{"formula": "type-II clathrate germanium", "case": "negative charge carriers (e⁻)", "xc": "hybrid DFT (HSE06)", "maximum power factor per unit relaxation time (PF/τ) at room temperature [×10¹⁰ W/(m K² s)]": 7.2, "maximum power factor per unit relaxation time (PF/τ) at 600 K [×10¹⁰ W/(m K² s)]": 20, "maximum power factor per unit relaxation time (PF/τ) at 900 K [×10¹⁰ W/(m K² s)]": 33}
{"formula": "SrNbVO₆", "sg": "P3", "case": "free holes", "xc": "r2SCAN with spin–orbit coupling", "maximum power factor per unit relaxation time (PF/τ) at room temperature [×10¹⁰ W/(m K² s)]": 28, "maximum power factor per unit relaxation time (PF/τ) at 600 K [×10¹⁰ W/(m K² s)]": 30, "maximum power factor per unit relaxation time (PF/τ) at 900 K [×10¹⁰ W/(m K² s)]": 28}
{"formula": "BaMg₂Hf₂O₇", "sg": "I4/mmm", "case": "negative charge carriers (e⁻)", "xc": "HSE06 with spin–orbit coupling", "maximum power factor per unit relaxation time (PF/τ) at room temperature [×10¹⁰ W/(m K² s)]": 8.7, "maximum power factor per unit relaxation time (PF/τ) at 600 K [×10¹⁰ W/(m K² s)]": 21, "maximum power factor per unit relaxation time (PF/τ) at 900 K [×10¹⁰ W/(m K² s)]": 43}
{"formula": "BiTeI", "sg": "P3m1", "case": "holes", "xc": "r2SCAN with spin–orbit coupling", "remark": "The undoped crystal's own electrons and holes change the coefficient by 10 μV/K or more up to 10¹⁹ per cm³ at 600 K and up to 10¹⁹ at 900 K, and the second set's often at heavier doping and lower temperature too. Those values, of which some even have their sign reversed, hang on the gap, and on giving electrons and holes the same relaxation time. r2SCAN usually makes a gap too narrow. HSE06 gives these bands a gap of 0.44 eV", "maximum power factor per unit relaxation time (PF/τ) at room temperature [×10¹⁰ W/(m K² s)]": 7.9, "maximum power factor per unit relaxation time (PF/τ) at 600 K [×10¹⁰ W/(m K² s)]": 23, "maximum power factor per unit relaxation time (PF/τ) at 900 K [×10¹⁰ W/(m K² s)]": 42}
{"formula": "fergusonite erbium niobate", "case": "negative charge carriers (e⁻)", "xc": "r2SCAN with spin–orbit coupling", "maximum power factor per unit relaxation time (PF/τ) at room temperature [×10¹⁰ W/(m K² s)]": 18, "maximum power factor per unit relaxation time (PF/τ) at 600 K [×10¹⁰ W/(m K² s)]": 36, "maximum power factor per unit relaxation time (PF/τ) at 900 K [×10¹⁰ W/(m K² s)]": 41}
{"formula": "Ba₃Bi₂MgO₉", "sg": "P-3m1", "case": "negative charge carriers (e⁻)", "xc": "r2SCAN with spin–orbit coupling", "remark": "The undoped crystal's own electrons and holes change the coefficient by 10 μV/K or more up to 10¹⁹ per cm³ at 300 K, up to 10¹⁹ at 600 K and up to 10²⁰ at 900 K, and the second set's often at heavier doping and lower temperature too. Those values hang on the overlap, and on giving electrons and holes the same relaxation time. r2SCAN can close a real gap. HSE06 gives these bands a gap of 0.74 eV", "maximum power factor per unit relaxation time (PF/τ) at room temperature [×10¹⁰ W/(m K² s)]": 0.95, "maximum power factor per unit relaxation time (PF/τ) at 600 K [×10¹⁰ W/(m K² s)]": 3.1, "maximum power factor per unit relaxation time (PF/τ) at 900 K [×10¹⁰ W/(m K² s)]": 6.1}
{"formula": "Mg4Se3S", "sg": "R3m", "case": "holes", "xc": "r2SCAN with spin–orbit coupling", "maximum power factor per unit relaxation time (PF/τ) at room temperature [×10¹⁰ W/(m K² s)]": 6.7, "maximum power factor per unit relaxation time (PF/τ) at 600 K [×10¹⁰ W/(m K² s)]": 20, "maximum power factor per unit relaxation time (PF/τ) at 900 K [×10¹⁰ W/(m K² s)]": 37}
{"formula": "MgHgCd₂Se₄", "sg": "I-42m", "case": "negative charge carriers (e⁻)", "xc": "r2SCAN with spin–orbit coupling", "maximum power factor per unit relaxation time (PF/τ) at room temperature [×10¹⁰ W/(m K² s)]": 1.3, "maximum power factor per unit relaxation time (PF/τ) at 600 K [×10¹⁰ W/(m K² s)]": 3.7, "maximum power factor per unit relaxation time (PF/τ) at 900 K [×10¹⁰ W/(m K² s)]": 6.6}
{"formula": "Ag₃AsO₄ (silver(I) arsenate)", "sg": "P-43n", "case": "negative charge carriers (e⁻)", "xc": "r2SCAN with spin–orbit coupling", "remark": "The undoped crystal's own electrons and holes change the coefficient by 10 μV/K or more up to 10¹⁹ per cm³ at 300 K, up to 10¹⁹ at 600 K and up to 10²⁰ at 900 K, and the second set's often at heavier doping and lower temperature too. Those values hang on the gap, and on giving electrons and holes the same relaxation time. r2SCAN usually makes a gap too narrow. HSE06 gives these bands a gap of 1.23 eV", "(PF/τ)_max (300 K, abs(S) ≥ 100 μV/K) [×10¹⁰ W/(m K² s)]": 1.9, "(PF/τ)_max (600 K, abs(S) ≥ 100 μV/K) [×10¹⁰ W/(m K² s)]": 4.7}
{"formula": "Ba5Ta4O15", "sg": "P-3m1", "case": "electrons", "xc": "HSE06 with spin–orbit coupling", "maximum power factor per unit relaxation time (PF/τ) at room temperature [×10¹⁰ W/(m K² s)]": 5.2, "maximum power factor per unit relaxation time (PF/τ) at 600 K [×10¹⁰ W/(m K² s)]": 18, "maximum power factor per unit relaxation time (PF/τ) at 900 K [×10¹⁰ W/(m K² s)]": 31}
{"formula": "MgAgAs-type TmAuSn", "case": "free holes", "xc": "hybrid DFT (HSE06)", "maximum power factor per unit relaxation time (PF/τ) at room temperature [×10¹⁰ W/(m K² s)]": 12, "maximum power factor per unit relaxation time (PF/τ) at 600 K [×10¹⁰ W/(m K² s)]": 31, "maximum power factor per unit relaxation time (PF/τ) at 900 K [×10¹⁰ W/(m K² s)]": 53}
{"formula": "ordered Hg₀.₂₅Cd₀.₇₅Te", "sg": "P-4m2", "case": "free holes", "xc": "r2SCAN with spin–orbit coupling", "remark": "The undoped crystal's own electrons and holes change the coefficient by 10 μV/K or more up to 10¹⁸ per cm³ at 600 K and up to 10¹⁹ at 900 K, and the second set's often at heavier doping and lower temperature too. Those values, of which some even have their sign reversed, hang on the gap, and on giving electrons and holes the same relaxation time. r2SCAN usually makes a gap too narrow. HSE06 gives these bands a gap of 0.84 eV", "maximum power factor per unit relaxation time (PF/τ) at room temperature [×10¹⁰ W/(m K² s)]": 5.3, "maximum power factor per unit relaxation time (PF/τ) at 600 K [×10¹⁰ W/(m K² s)]": 13, "maximum power factor per unit relaxation time (PF/τ) at 900 K [×10¹⁰ W/(m K² s)]": 22}
{"formula": "Li₄Pt₃Si", "sg": "R32", "case": "negative charge carriers (e⁻)", "xc": "r2SCAN with spin–orbit coupling", "remark": "The undoped crystal's own electrons and holes change the coefficient by 10 μV/K or more up to 10²¹ per cm³ at 300 K, up to 10²¹ at 600 K and up to 10²¹ at 900 K, and the second set's often at heavier doping and lower temperature too. Those values, of which some even have their sign reversed, hang on the overlap, and on giving electrons and holes the same relaxation time. HSE06 gives these bands no gap", "maximum power factor per unit relaxation time (PF/τ) at room temperature [×10¹⁰ W/(m K² s)]": 0.0050}
{"formula": "ordered ZnTe₀.₅Se₀.₅", "sg": "R3m", "case": "free holes", "xc": "HSE06 with spin–orbit coupling", "maximum power factor per unit relaxation time (PF/τ) at room temperature [×10¹⁰ W/(m K² s)]": 3.4, "maximum power factor per unit relaxation time (PF/τ) at 600 K [×10¹⁰ W/(m K² s)]": 10, "maximum power factor per unit relaxation time (PF/τ) at 900 K [×10¹⁰ W/(m K² s)]": 19}
{"formula": "Ca₃BiSb", "sg": "Pmmn", "case": "negative charge carriers (e⁻)", "xc": "r2SCAN with spin–orbit coupling", "remark": "The undoped crystal's own electrons and holes change the coefficient by 10 μV/K or more up to 10¹⁸ per cm³ at 600 K and up to 10¹⁹ at 900 K, and the second set's often at heavier doping and lower temperature too. Those values hang on the gap, and on giving electrons and holes the same relaxation time. r2SCAN usually makes a gap too narrow. HSE06 gives these bands a gap of 0.82 eV", "maximum power factor per unit relaxation time (PF/τ) at room temperature [×10¹⁰ W/(m K² s)]": 17, "maximum power factor per unit relaxation time (PF/τ) at 600 K [×10¹⁰ W/(m K² s)]": 34, "maximum power factor per unit relaxation time (PF/τ) at 900 K [×10¹⁰ W/(m K² s)]": 48}
{"formula": "Mg₃Te₂Se", "sg": "Cc", "case": "negative charge carriers (e⁻)", "xc": "r2SCAN with spin–orbit coupling", "maximum power factor per unit relaxation time (PF/τ) at room temperature [×10¹⁰ W/(m K² s)]": 8.1, "maximum power factor per unit relaxation time (PF/τ) at 600 K [×10¹⁰ W/(m K² s)]": 25, "maximum power factor per unit relaxation time (PF/τ) at 900 K [×10¹⁰ W/(m K² s)]": 42}